At the scalar-relativistic r2SCAN level, the niobium–mercury neutral-atom pair in isolation (zero of energy at infinitely separated atoms, lowest electronic state obtained) (remark: not checked against measurements) shows a potential energy of interaction with the atoms 0.35 Å apart of 10973.6 eV, a potential energy of interaction with the atoms 0.4 Å apart of 7551.3 eV, a potential energy of interaction with the atoms 0.45 Å apart of 5274.2 eV, a potential energy of interaction with the atoms 0.5 Å apart of 3756.9 eV, a potential energy of interaction with the atoms 0.6 Å apart of 2056.9 eV and a potential energy of interaction with the atoms 0.7 Å apart of 1201.7 eV. According to scalar-relativistic ωB97M-V, an isolated pair of neutral V and Br atoms (lowest electronic state found, relative to the separate atoms) (remark: not checked against measurements) has a potential energy of interaction with the atoms 1.2 Å apart of 49.24 eV, a potential energy of interaction with the atoms 1.3 Å apart of 31.29 eV, a potential energy of interaction with the atoms 1.4 Å apart of 19.49 eV, a potential energy of interaction with the atoms 1.5 Å apart of 11.58 eV, a potential energy of interaction with the atoms 1.6 Å apart of 6.259 eV and a potential energy of interaction with the atoms 1.8 Å apart of 0.277 eV. At the scalar-relativistic PBE0 level, the beryllium–strontium neutral-atom pair in isolation (zero of energy at infinitely separated atoms, lowest electronic state obtained) (remark: not checked against measurements) shows a potential energy of interaction with the atoms 0.1 Å apart of 10495.1 eV, a potential energy of interaction with the atoms 0.125 Å apart of 7255.5 eV, a potential energy of interaction with the atoms 0.15 Å apart of 5243.1 eV, a potential energy of interaction with the atoms 0.2 Å apart of 3027.5 eV, a potential energy of interaction with the atoms 0.25 Å apart of 1946.8 eV and a potential energy of interaction with the atoms 0.3 Å apart of 1347.3 eV. According to scalar-relativistic MP2, an isolated pair of neutral Mg and Pd atoms (lowest electronic state found, relative to the separate atoms) (remark: not checked against measurements) has a potential energy of interaction with the atoms 2 Å apart of -0.910 eV and a potential energy of interaction with the atoms 2.2 Å apart of -1.426 eV. According to scalar-relativistic Hartree-Fock, the oxygen–barium neutral-atom pair in isolation (zero of energy at infinitely separated atoms, lowest electronic state obtained) (remark: not checked against measurements) has a potential energy of interaction with the atoms 0.2 Å apart of 8078.6 eV, a potential energy of interaction with the atoms 0.25 Å apart of 4974.7 eV, a potential energy of interaction with the atoms 0.3 Å apart of 3290.6 eV, a potential energy of interaction with the atoms 0.35 Å apart of 2296.6 eV, a potential energy of interaction with the atoms 0.4 Å apart of 1644.5 eV and a potential energy of interaction with the atoms 0.45 Å apart of 1192.5 eV. According to scalar-relativistic r2SCAN, the vanadium–thallium neutral-atom pair in isolation (zero of energy at infinitely separated atoms, lowest electronic state obtained) (remark: not checked against measurements) has a potential energy of interaction with the atoms 0.3 Å apart of 10357.6 eV, a potential energy of interaction with the atoms 0.35 Å apart of 6914.1 eV, a potential energy of interaction with the atoms 0.4 Å apart of 4724.1 eV, a potential energy of interaction with the atoms 0.45 Å apart of 3333.6 eV, a potential energy of interaction with the atoms 0.5 Å apart of 2422.7 eV and a potential energy of interaction with the atoms 0.6 Å apart of 1342.4 eV. At the scalar-relativistic LDA level, an isolated pair of neutral P and Rb atoms (lowest electronic state found, relative to the separate atoms) (remark: not checked against measurements) shows a potential energy of interaction with the atoms 1.1 Å apart of 76.33 eV, a potential energy of interaction with the atoms 1.2 Å apart of 50.21 eV, a potential energy of interaction with the atoms 1.3 Å apart of 32.80 eV, a potential energy of interaction with the atoms 1.4 Å apart of 21.34 eV, a potential energy of interaction with the atoms 1.5 Å apart of 13.84 eV and a potential energy of interaction with the atoms 1.6 Å apart of 8.935 eV. At the scalar-relativistic ωB97M-V level, the yttrium–tungsten neutral-atom pair in isolation (zero of energy at infinitely separated atoms, lowest electronic state obtained) (remark: not checked against measurements; lacks spin-orbit coupling, which matters here) shows a potential energy of interaction with the atoms 1.8 Å apart of 2.606 eV, a potential energy of interaction with the atoms 2 Å apart of -0.411 eV and a potential energy of interaction with the atoms 2.2 Å apart of -1.196 eV. At the scalar-relativistic PBE0 level, the tantalum–platinum neutral-atom pair in isolation (zero of energy at infinitely separated atoms, lowest electronic state obtained) (remark: not checked against measurements; lacks spin-orbit coupling, which matters here) shows a potential energy of interaction with the atoms 1.8 Å apart of 0.122 eV and a potential energy of interaction with the atoms 2 Å apart of -3.700 eV. At the scalar-relativistic Hartree-Fock level, the lithium–titanium neutral-atom pair in isolation (zero of energy at infinitely separated atoms, lowest electronic state obtained) (remark: not checked against measurements) shows a potential energy of interaction with the atoms 0.3 Å apart of 693.4 eV, a potential energy of interaction with the atoms 0.35 Å apart of 478.8 eV, a potential energy of interaction with the atoms 0.4 Å apart of 341.3 eV, a potential energy of interaction with the atoms 0.45 Å apart of 251.1 eV, a potential energy of interaction with the atoms 0.5 Å apart of 190.3 eV and a potential energy of interaction with the atoms 0.6 Å apart of 117.4 eV. At the scalar-relativistic LDA level, the hydrogen–chromium neutral-atom pair in isolation (zero of energy at infinitely separated atoms, lowest electronic state obtained) (remark: not checked against measurements) shows a potential energy of interaction with the atoms 1.2 Å apart of -0.800 eV and a potential energy of interaction with the atoms 1.3 Å apart of -1.731 eV. According to scalar-relativistic MP2, the nitrogen–yttrium neutral-atom pair in isolation (zero of energy at infinitely separated atoms, lowest electronic state obtained) (remark: not checked against measurements) has a potential energy of interaction with the atoms 0.15 Å apart of 9085.3 eV, a potential energy of interaction with the atoms 0.2 Å apart of 5303.5 eV, a potential energy of interaction with the atoms 0.25 Å apart of 3429.4 eV, a potential energy of interaction with the atoms 0.3 Å apart of 2276.2 eV, a potential energy of interaction with the atoms 0.35 Å apart of 1554.6 eV and a potential energy of interaction with the atoms 0.4 Å apart of 1094.3 eV. According to scalar-relativistic ωB97M-V, an isolated pair of neutral V and Ru atoms (lowest electronic state found, relative to the separate atoms) (remark: not checked against measurements) has a potential energy of interaction with the atoms 0.25 Å apart of 10364.6 eV, a potential energy of interaction with the atoms 0.3 Å apart of 6835.8 eV, a potential energy of interaction with the atoms 0.35 Å apart of 4567.0 eV, a potential energy of interaction with the atoms 0.4 Å apart of 3184.4 eV, a potential energy of interaction with the atoms 0.45 Å apart of 2287.7 eV and a potential energy of interaction with the atoms 0.5 Å apart of 1679.6 eV. At the scalar-relativistic LDA level, the helium–lead neutral-atom pair in isolation (zero of energy at infinitely separated atoms, lowest electronic state obtained) (remark: not checked against measurements) shows a potential energy of interaction with the atoms 0.35 Å apart of 762.6 eV, a potential energy of interaction with the atoms 0.4 Å apart of 540.6 eV, a potential energy of interaction with the atoms 0.45 Å apart of 391.7 eV and a potential energy of interaction with the atoms 0.5 Å apart of 289.8 eV. At the scalar-relativistic ωB97M-V level, an isolated pair of neutral Y and Re atoms (lowest electronic state found, relative to the separate atoms) (remark: not checked against measurements; lacks spin-orbit coupling, which matters here) shows a potential energy of interaction with the atoms 1.8 Å apart of 2.460 eV, a potential energy of interaction with the atoms 2 Å apart of -0.219 eV and a potential energy of interaction with the atoms 2.2 Å apart of -1.055 eV. According to scalar-relativistic LDA, the zirconium–tantalum neutral-atom pair in isolation (zero of energy at infinitely separated atoms, lowest electronic state obtained) (remark: not checked against measurements) has a potential energy of interaction with the atoms 0.8 Å apart of 583.7 eV, a potential energy of interaction with the atoms 0.9 Å apart of 351.0 eV and a potential energy of interaction with the atoms 1 Å apart of 212.1 eV.